First-principles data

At the optPBE-vdW level, In substituting for Si in ZrPtSi (space group Pnma) (1 in 8) shows a substitutional energy of 2.04 eV.